DFT results

La3Bi5O8Te4 in Cm
functional: HSE06
calculated Eg^dir: 1.35 eV

CsCuF4 in P4/mmm
functional: HSE06
calculated Eg^dir: 3.29 eV
theoretical density: 4.67 g/cm³

(SCl2)(POCl3) in P2_1/m
functional: r2SCAN+D4
calculated Eg^dir: 2.32 eV

hexagonal perovskite rubidium cobalt trichloride in P6_3/mmc
functional: r2SCAN+U
calculated Eg^dir: 3.01 eV